## Mg3Zn3Se4Te2 (P3m1)
EV93 results
average electronic part of the relative permittivity: 5.678
mean long-wavelength refractive index: 2.383

## Cu₃K₂RbSb₂ (R3̄m)
DFT (PBEsol) results
remark: doubtful
average electronic part of the relative permittivity: 8.725
mean long-wavelength refractive index: 2.954

## MgPb₄S₅ (I4)
DFT (PBEsol) results
remark: doubtful
average electronic part of the relative permittivity: 13.61
mean long-wavelength refractive index: 3.689

## AuBa₂P (R3m)
DFT (PBEsol) results
remark: doubtful
average electronic part of the relative permittivity: 11.29
mean long-wavelength refractive index: 3.361

## AsCuK₂PRb₃ (R3̄m), R3̄m ordering, 100% unlike pairs
DFT (PBEsol) results
remark: doubtful
average electronic part of the relative permittivity: 6.350
mean long-wavelength refractive index: 2.520

## Br₂Cl₄Rb₂S (I4/mmm)
HLE16 results
average electronic part of the relative permittivity: 2.977
mean long-wavelength refractive index: 1.725
optical birefringence (extraordinary minus ordinary): 0.121

## ZrTiPt2Si2 (P-4m2)
DFT (PBEsol) results
remark: doubtful
average electronic part of the relative permittivity: 17.30
mean long-wavelength refractive index: 4.159

## B₂GaInN₄ (P3m1)
DFT (PBEsol) results
remark: doubtful
average electronic part of the relative permittivity: 7.509
mean long-wavelength refractive index: 2.740